First-principles data

Compound	Case	Theory	Remark	Initial-state O 1s core-level shift (CLS) from the mean O binding energy in the defect-free film [eV]	O 1s binding energy shift in the initial-state approximation, relative to the same atom without the defect [eV]
amorphous InGaZnO4 (cooled at 3 K/ps)	O atom (bonded to 3 In and 1 Ga; 2.99 Å from the defect) at interstitial H (charge -1; as a hydroxyl; nearest metals Ga at 2.4 Å, In at 2.5 Å, In at 2.8 Å, In at 3.2 Å and Zn at 3.3 Å)	r²SCAN	not checked against measurements; a learned potential made the glass; it may ionize in a larger cell; metals trap two of the electrons, and in HSE06 such forms are almost never as stable as charge +1; includes a lasting rearrangement of the glass; without the cell's charged background, about 0.2 eV higher per unit of positive charge; with the core hole its sign may differ	0.10	-0.42